Computed values

Ga4AlAs5 (I-4m2), neutral As vacancy (site 1 of 3), 50-atom cell, from the pure elements / r²SCAN+D3(BJ) (remark: doubtful: it includes the strain energy of another functional's geometry) / ΔEf: 4.3 eV
Pt2AuCu5 (I4/mmm), neutral Pt vacancy (V_Pt), 32-atom cell, from the pure elements / DFT-HSE06 (remark: doubtful: it includes the strain energy of another functional's geometry) / ΔEf: 1.6 eV
Zr2SnPtSe8 (P3m1), neutral Se vacancy (site 8 of 8), 36-atom cell, from the pure elements / HSE06+D3(BJ) (remark: doubtful: it includes the strain energy of another functional's geometry) / ΔEf: 2.7 eV
Mo2RuTe4 (P1), neutral Ru vacancy (V_Ru) (site 2 of 2), 28-atom cell, from the pure elements / PET-OMAD-S (machine-learned potential) / ΔEf: 1.8 eV
Sc2MnNi2 (C2/m), neutral Mn on the Sc site (Mn_Sc), 30-atom cell, from the pure elements / DFT-PBEsol / ΔEf: 1.5 eV
ScMn2Al5 (I4/mmm), neutral Sc vacancy (V_Sc), 32-atom cell, from the pure elements / WC (remark: doubtful: it includes the strain energy of another functional's geometry) / ΔEf: 2.9 eV
ScPt7 (Fm-3m), neutral Sc vacancy, 32-atom cell, Pt-rich / SevenNet-l3i5 (machine-learned potential) / ΔEf: -0.1 eV
Hf2IrAl3 (P63/mmc), neutral Al on the Ir site (Al_Ir), 36-atom cell, from the pure elements / DFT-HSE06 (remark: doubtful: it includes the strain energy of another functional's geometry) / ΔEf: 1.9 eV